Q: What does HSE06 on r2SCAN geometries give for a Zn atom (bonded to 4 O; 3.72 Å from the defect) at an O vacancy (charge +2; the missing O was bonded to 3 Ga; nearest metals Ga at 2.7 Å, Ga at 2.7 Å, Ga at 3.3 Å, Zn at 3.3 Å and Ga at 3.3 Å) in a-Ga-Zn-O (cation ratio Ga:Zn = 2:1) (remark: such values missed their lab check; a learned potential made the glass)?
A: The quadrupole coupling C_Q of ⁶⁷Zn is 25.9 MHz.

Q: What does r²SCAN give for a Zn atom (bonded to 4 O; 3.19 Å from the defect) at an O vacancy (charge +2; the missing O was bonded to 1 Ga and 2 Zn; nearest metals Ga at 2.3 Å, Zn at 2.4 Å, Zn at 2.9 Å, Ga at 2.9 Å and Ga at 3.1 Å) in a-Ga-Zn-O (cation ratio Ga:Zn = 1:1) (remark: such values missed their lab check; a learned potential made the glass)?
A: The quadrupole coupling C_Q of ⁶⁷Zn is 10.6 MHz and the field-gradient asymmetry η is 0.65.

Task: estimate the LAK on r2SCAN geometries result for a Zn atom (bonded to 4 O; 2.91 Å from the defect) at an O vacancy with one H 2.0 Å away (charge -1; as H on metal; the missing O was bonded to 1 In and 2 Ga; the metals nearest to the vacant site are Ga at 1.5 Å, In at 1.6 Å, Ga at 2.3 Å, Ga at 3.3 Å and Zn at 3.6 Å) in amorphous indium gallium zinc oxide with an atomic ratio of In:Ga:Zn = 1:4:1 (remark: such values missed their lab check; a learned potential made the glass; metals trap two of the electrons, and in HSE06 such forms are almost never as stable as charge +1).
Answer: quadrupole coupling C_Q of ⁶⁷Zn -22.2 MHz

Task: estimate the HSE06 on r2SCAN geometries result for a Zn atom (bonded to 4 O; 2.37 Å from the defect) at interstitial H (charge -1; as a hydroxyl; nearest metals Zn at 2.4 Å, Zn at 2.4 Å, Zn at 2.7 Å, Zn at 2.7 Å and Zn at 3.0 Å) in amorphous In-Zn oxide (In:Zn = 1:5) (remark: such values missed their lab check; a learned potential made the glass; it may ionize in a larger cell; metals trap two of the electrons, and in HSE06 such forms are almost never as stable as charge +1; includes a lasting rearrangement of the glass).
Answer: quadrupole coupling C_Q of ⁶⁷Zn -12.3 MHz

Task: estimate the LAK on r2SCAN geometries result for a Zn atom (bonded to 4 O; 3.39 Å from the defect) at an O vacancy with one H 2.9 Å away (charge -1; as H on metal; the missing O was bonded to 1 Ga and 3 Zn; the metals nearest to the vacant site are Zn at 1.7 Å, Ga at 1.7 Å, Zn at 1.7 Å, Zn at 2.6 Å and Zn at 2.9 Å) in amorphous indium gallium zinc oxide with an atomic ratio of In:Ga:Zn = 1:3:6 (remark: such values missed their lab check; a learned potential made the glass; metals trap two of the electrons, and in HSE06 such forms are almost never as stable as charge +1).
Answer: quadrupole coupling C_Q of ⁶⁷Zn 16.2 MHz

Q: What does r²SCAN give for a Zn atom (neighbours O at 2.02, 2.04, 2.14 and 2.38 Å; H at 1.65 Å; nearest metal Ga at 2.82 Å; 1.65 Å from the defect) at an O vacancy with one H 2.3 Å away (charge -1; as H on metal; the missing O was bonded to 2 In and 1 Ga; the metals nearest to the vacant site are Ga at 1.4 Å, In at 1.8 Å, In at 2.2 Å, Ga at 3.3 Å and Zn at 3.5 Å) in a-InGaZnO₄ obtained at a quenching rate of 3 K ps⁻¹ (remark: such values missed their lab check; a learned potential made the glass; metals trap two of the electrons, and in HSE06 such forms are almost never as stable as charge +1; the sign means little, as η is near 1)?
A: The quadrupole coupling C_Q of ⁶⁷Zn is -17.4 MHz and the field-gradient asymmetry η is 0.94.

Q: What does r²SCAN give for a Zn atom (bonded to 3 O; to 4 O without the defect; 1.99 Å from the defect) at an O vacancy (charge 0; the missing O was bonded to 1 In and 3 Zn; nearest metals In at 1.9 Å, Zn at 2.0 Å, Zn at 2.3 Å, Zn at 2.4 Å and In at 2.9 Å) in amorphous In-Zn oxide (In:Zn = 1:1) (remark: such values missed their lab check; a learned potential made the glass; it may ionize in a larger cell)?
A: The quadrupole coupling C_Q of ⁶⁷Zn is 13.2 MHz and the field-gradient asymmetry η is 0.61.

Task: estimate the r²SCAN result for a Zn atom (bonded to 4 O; 3.38 Å from the defect) at interstitial H (charge +1; as a hydroxyl; nearest metals Zn at 2.4 Å, Zn at 2.6 Å, Ga at 2.6 Å, In at 2.8 Å and Ga at 2.8 Å) in amorphous indium gallium zinc oxide with an atomic ratio of In:Ga:Zn = 1:1:2 (remark: such values missed their lab check; a learned potential made the glass).
Answer: quadrupole coupling C_Q of ⁶⁷Zn -7.1 MHz and field-gradient asymmetry η 0.68

Task: estimate the r²SCAN result for a Zn atom (bonded to 4 O at 1.95 to 2.04 Å) in a-In-Zn-O (cation ratio In:Zn = 1:3) (pristine structure from quench run 5) (remark: such values missed their lab check; a learned potential made the glass).
Answer: quadrupole coupling C_Q of ⁶⁷Zn 17.2 MHz and field-gradient asymmetry η 0.37

Task: estimate the r²SCAN result for a Zn atom (bonded to 4 O; 3.96 Å from the defect) at an O vacancy with one H 2.2 Å away (charge -1; as H on metal; the missing O was bonded to 1 In and 2 Ga; the metals nearest to the vacant site are Ga at 1.0 Å, Ga at 1.8 Å, In at 2.7 Å, In at 3.0 Å and Zn at 3.4 Å) in amorphous indium gallium zinc oxide with an atomic ratio of In:Ga:Zn = 2:1:1 (remark: such values missed their lab check; a learned potential made the glass; metals trap two of the electrons, and in HSE06 such forms are almost never as stable as charge +1; the sign means little, as η is near 1).
Answer: quadrupole coupling C_Q of ⁶⁷Zn -19.7 MHz and field-gradient asymmetry η 0.94

Task: estimate the r²SCAN result for a Zn atom (bonded to 4 O at 1.89 to 2.01 Å) (the lower in coupling of 2 such) in a-Ga-Zn-O (cation ratio Ga:Zn = 5:1) (pristine structure from quench run 5) (remark: such values missed their lab check; a learned potential made the glass).
Answer: quadrupole coupling C_Q of ⁶⁷Zn -24.7 MHz and field-gradient asymmetry η 0.33

Task: estimate the r²SCAN result for a Zn atom (bonded to 4 O; 3.67 Å from the defect) (the lower in coupling of 2 such) at an O vacancy (charge +2; the missing O was bonded to 2 Ga and 1 Zn; nearest metals Ga at 1.9 Å, Zn at 2.2 Å, Zn at 3.3 Å, Zn at 3.5 Å and Zn at 3.5 Å) in a-Ga-Zn-O (cation ratio Ga:Zn = 1:5) (remark: such values missed their lab check; a learned potential made the glass; includes a lasting rearrangement of the glass).
Answer: quadrupole coupling C_Q of ⁶⁷Zn -20.2 MHz and field-gradient asymmetry η 0.55

Task: estimate the LAK on r2SCAN geometries result for a Zn atom (bonded to 4 O and 1 H; to 4 O without the defect; 1.67 Å from the defect) at an O vacancy holding one H (charge +1; as H on metal; the missing O was bonded to 2 Ga and 2 Zn; nearest metals Zn at 1.7 Å, Ga at 1.9 Å, Ga at 2.3 Å, Zn at 2.4 Å and Ga at 3.4 Å) in amorphous In-Ga-Zn oxide (In:Ga:Zn = 1:3:2) (remark: such values missed their lab check; a learned potential made the glass).
Answer: quadrupole coupling C_Q of ⁶⁷Zn -15.3 MHz

Task: estimate the LAK on r2SCAN geometries result for a Zn atom (bonded to 4 O; 1.94 Å from the defect) at an O vacancy holding one H (charge +1; as H on metal; the missing O was bonded to 2 In and 2 Zn; nearest metals Zn at 1.9 Å, In at 2.0 Å, Zn at 2.3 Å, In at 2.4 Å and Zn at 3.3 Å) in a-In-Zn-O (cation ratio In:Zn = 1:2) (remark: such values missed their lab check; a learned potential made the glass).
Answer: quadrupole coupling C_Q of ⁶⁷Zn 31.9 MHz

Task: estimate the HSE06 on r2SCAN geometries result for a Zn atom (bonded to 4 O; 3.75 Å from the defect) at an O vacancy with one H 3.2 Å away (charge -1; as H on metal; the missing O was bonded to 1 In, 1 Ga and 1 Zn; the metals nearest to the vacant site are In at 1.7 Å, In at 2.0 Å, In at 2.3 Å, Zn at 2.3 Å and Zn at 3.7 Å) in amorphous In-Ga-Zn oxide (In:Ga:Zn = 5:1:6) (remark: such values missed their lab check; a learned potential made the glass; the structure isn't a minimum in HSE06; metals trap two of the electrons, and in HSE06 such forms are almost never as stable as charge +1).
Answer: quadrupole coupling C_Q of ⁶⁷Zn -15.5 MHz

Task: estimate the HSE06 on r2SCAN geometries result for a Zn atom (bonded to 4 O; 3.81 Å from the defect) at an O vacancy (charge 0; the missing O was bonded to 1 Ga and 3 Zn; nearest metals Zn at 1.4 Å, Ga at 1.7 Å, Zn at 1.9 Å, Zn at 2.4 Å and Zn at 3.4 Å) in a-Ga-Zn-O (cation ratio Ga:Zn = 1:2) (remark: such values missed their lab check; a learned potential made the glass).
Answer: quadrupole coupling C_Q of ⁶⁷Zn -11.8 MHz